Calculations on the Σ = 9 (114) symmetric tilt boundary about [11̄0] in bcc tungsten decorated with interstitial carbon (one C atom per 0.21 nm² of boundary, pulled along its normal at 0 K with the lateral lattice held, 34-site bicrystal 4.5 Å across at its narrowest with boundaries 13 Å apart) with RPBE (remark: not checked against measurements) yield a change in the ideal tensile strength from the clean boundary's of 21.6 %.

With PBE0-D3(BJ)//ωB97X-D3(BJ), we obtain for gaseous TaF5(SMe2) (name: (dimethyl sulfide)pentafluorotantalum) (remark: not checked against measurements) a vertical ionization energy of 10.45 eV, an adiabatic ionization energy (the cation is in loosely held pieces) of 9.07 eV, an adiabatic electron affinity of 0.65 eV and an anion vertical detachment energy of 1.42 eV.

Calculations on an N atom (bonded to 2 H and N) of intact adsorbed N2H4 on bare α-Al2O3(0001) (coverage 0.73 per nm²) with HSE06 ΔSCF on r2SCAN+rVV10 geometries (remark: not checked against measurements) yield a core-level N 1s binding-energy shift (relative to N bonded to 2 H and N in gaseous N2H4) of -0.06 eV.

Calculations on a short-circuited SrMoO₃/KNbO₃/SrMoO₃ (001) capacitor with a tetragonal P4mm film and MoO₂-terminated electrodes (17 cation planes thick, ending in KO, cubic perovskite SrMoO3 strained to fit the film, abrupt single-domain model) with TASK on r2SCAN+rVV10 geometries (remark: the same calculation in r2SCAN+rVV10 missed its lab check; sensitive to the k-mesh; carriers spilled into the film in r2SCAN+rVV10, so barriers and fields reflect a pinned band edge, not the interface; includes any change in the interface's bonding) yield a change in the electron barrier on polarization switching (pointing away from the electrode minus toward it) of 0.56 eV.

Calculations on interstitial silicon (Siᵢ) in 4H-SiC [P6₃mc] (net spin 1 μB at charge -1 and 0 μB at charge -2) with HISS (remark: one charge is never the lowest (negative U)) yield a mass-weighted displacement ΔQ between the charge states (-1/-2) of 1.49 amu^½ Å and a largest displacement of an atom between the charge states (-1/-2) of 0.18 Å.

With rev-vdW-DF2 on r2SCAN+rVV10 geometries, we obtain for one He atom in organosilicate glass (SiCOH) with CH2 as a quarter of its bridges (modelled as Si32C16O48H32) (at one cell's lowest site, centred 2.79 Å from the nearest atom of the undisturbed glass, closest contact He to H 2.80 Å) (remark: not checked against measurements; the glass is a bond-switching model) a solution energy (from the free gas, negative if bound) of -0.05 eV.

With optB88-vdW//rev-vdW-DF2, we obtain for the Al(CH₃)₃/Ru(101̄5) adsorption system (remark: the same calculation in rev-vdW-DF2 missed its lab check on binding energies; some starts fell apart, so it may be short-lived) a harmonic free energy of adsorption at 10 Pa (200 °C) of -1.28 eV, a harmonic free energy of adsorption at 10 Pa (300 °C) of -1.01 eV and a harmonic free energy of adsorption at 10 Pa (400 °C) of -0.75 eV.

With transition-state theory on r2SCAN+rVV10, we obtain for the reaction aniline → NHPh* + H* (by N-H scission, opening one of the surface's Si-N bonds) on amorphous Si3N4 with 4.3 NH2 and 4.3 NH per nm² (1.16 nm² cell, gas at 10 Pa) (remark: this method missed its lab check on sticking probabilities; its edge-sharing tetrahedra may be unusually reactive; one patch of a glass that a learned potential made; the adsorbed and transition states count from slightly different forms of the surface; the slab has a lower form) a Arrhenius activation energy of the reaction from the adsorbed state (250 °C) of 1.47 eV, a log10 of the prefactor of the reaction from the adsorbed state in s⁻¹ (250 °C) of 11.9, a log10 of the rate constant of the reaction from the adsorbed state in s⁻¹ (250 °C) of -2.3 and a log10 of the forward rate per site in s⁻¹, ignoring the reverse reaction (250 °C) of -7.5.